Simulation summary

At the ωB97M-V with measured sublimation enthalpies level, the reaction MoO2F2(g) + 2 NH3(g) → Mo(s) + N2(g) + 2 H2O(g) + 2 HF(g) (remark: this method missed its lab check) shows a heat of reaction at 298 K (ΔH) of -0.01 eV.

According to CCSD(T) with measured sublimation enthalpies and rev-vdW-DF2's formation energy of the solid, the reaction Ni(tmeda)Cl2(g) + 8 SiH2Cl2(g) → NiSi2(s) + tmeda(g) + 6 SiHCl3(g) + 5 H2(g) (tmeda: tetramethylethylenediamine) has a heat of reaction at 298 K (ΔH) of -1.93 eV.

According to ωB97M(2) with measured sublimation enthalpies, the reaction Ru(CH2CHCH2)2(cod)(g) + 3/2 CH3OH(g) → Ru(s) + 14/3 CH3CHCH2(g) + 3/2 CO(g) (cod: 1,5-cyclooctadiene) (remark: the same calculation in ωB97M-V missed its lab check) has a heat of reaction at 298 K (ΔH) of 0.59 eV.

At the ωB97M(2) with measured sublimation enthalpies and rev-vdW-DF2's formation energy of the solid level, the reaction MoCl5(g) + 13/4 SiH3N(CH3)2(g) → MoSi2(s) + 5/4 SiCl4(g) + 13/4 CH3NCH2(g) + 13/2 H2(g) (remark: the same calculation in ωB97M-V missed its lab check) shows a heat of reaction at 298 K (ΔH) of -1.77 eV.

At the ωB97M(2) with measured sublimation enthalpies and rev-vdW-DF2's formation energy of the solid level, the reaction 2 CoCp2(g) + 5 Al(CH3)3(g) + 35/2 H2(g) → Co2Al5(s) + 10 C2H4(g) + 15 CH4(g) (remark: the same calculation in ωB97M-V missed its lab check) shows a heat of reaction at 298 K (ΔH) of -10.08 eV.

At the ωB97M(2) with measured sublimation enthalpies and rev-vdW-DF2's formation energy of the solid level, the reaction Pt(CH3)2(CO)2(g) + SiH3CH3(g) → PtSi(s) + 2 CO(g) + 3/2 H2(g) + 3 CH3(g) (remark: the same calculation in ωB97M-V missed its lab check) shows a heat of reaction at 298 K (ΔH) of 4.00 eV.

According to ωB97M-V with measured sublimation enthalpies and rev-vdW-DF2's formation energy of the solid, the reaction IrCp(CO)2(g) + AlI3(g) + 1/2 H2(g) → IrAl(s) + CpH(g) + 2 CO(g) + 3/2 I2(g) (remark: this method missed its lab check) has a heat of reaction at 298 K (ΔH) of 1.95 eV.

At the CCSD(T) with measured sublimation enthalpies and rev-vdW-DF2's formation energy of the solid level, the reaction Ta(CH3)3Cl2(g) + 7 SiH4(g) → TaSi2(s) + 3 SiH3CH3(g) + 2 SiH3Cl(g) + 13/2 H2(g) shows a heat of reaction at 298 K (ΔH) of -3.91 eV.

At the CCSD(T) with measured sublimation enthalpies level, the reaction Rh(acac)(CO)2(g) + 5 O2(g) → Rh(s) + 7 CO2(g) + 7/2 H2(g) (acac: acetylacetonate) shows a heat of reaction at 298 K (ΔH) of -21.89 eV.

At the ωB97M(2) with measured sublimation enthalpies and rev-vdW-DF2's formation energy of the solid level, the reaction Co(acac)2(g) + 2 SiH3Cl(g) → CoSi2(s) + 3 C2H2(g) + 4 CO(g) + 6 H2(g) + 2 HCl(g) (acac: acetylacetonate) (remark: the same calculation in ωB97M-V missed its lab check) shows a heat of reaction at 298 K (ΔH) of 10.47 eV.

According to CCSD(T) with measured sublimation enthalpies and rev-vdW-DF2's formation energy of the solid, the reaction 3 IrCl(CO)3(g) + 13/2 SiH4(g) → Ir3Si5(s) + 3/2 SiCl2(g) + 9 CO(g) + 13 H2(g) has a heat of reaction at 298 K (ΔH) of -2.44 eV.

At the ωB97M(2) with measured sublimation enthalpies level, the reaction Ir(CH2CHCHCH2)Cp(g) + 121/12 O2(g) → Ir(s) + 9 CO2(g) + 10/3 H2(g) + 13/6 H2O(g) (remark: the same calculation in ωB97M-V missed its lab check) shows a heat of reaction at 298 K (ΔH) of -43.42 eV.

At the CCSD(T) with measured sublimation enthalpies level, the reaction of 1 mol of NbF5 gas with 5/3 mol of SiH3CH3 gas yielding 1 mol of solid Nb, 5/3 mol of SiF3CH3 gas and 5/2 mol of H2 gas shows a heat of reaction at 298 K (ΔH) of -3.56 eV.

According to ωB97M-V with measured sublimation enthalpies and rev-vdW-DF2's formation energy of the solid, the reaction 3 Mo(PF3)6(g) + SiCl4(g) + 2 H2(g) → Mo3Si(s) + 18 PF3(g) + 4 HCl(g) (remark: this method missed its lab check) has a heat of reaction at 298 K (ΔH) of 8.48 eV.

At the ωB97M(2) with measured sublimation enthalpies and rev-vdW-DF2's formation energy of the solid level, the reaction Ni(iPr-dad)2(g) + 3 AlH3(N(CH3)3)(g) → NiAl3(s) + 4 CH3CH(CH3)NCH2(g) + 3 N(CH3)3(g) + 5/2 H2(g) (iPr-dad: 1,4-diisopropyl-1,4-diazabutadiene) (remark: the same calculation in ωB97M-V missed its lab check) shows a heat of reaction at 298 K (ΔH) of -0.44 eV.

According to ωB97M(2) with measured sublimation enthalpies and rev-vdW-DF2's formation energy of the solid, the reaction 1/2 [Ta(CH3O)5]2(g) + 8 AlH3(N(CH3)3)(g) → Al3Ta(s) + 5 AlH2(CH3O)(g) + 8 N(CH3)3(g) + 7 H2(g) (remark: the same calculation in ωB97M-V missed its lab check) has a heat of reaction at 298 K (ΔH) of 4.78 eV.